- Ir(CH2CHCH2)(CH2CHCH)* fragmentation step giving Ir(CH2CHCH2)* + CH2CHCH* on an Ir(100) slab: r2SCAN+rVV10//rev-vdW-DF2 (remark: the same calculation in rev-vdW-DF2 missed its lab check) activation energy (E_a) relative to the adsorbed reactant state 0.40 eV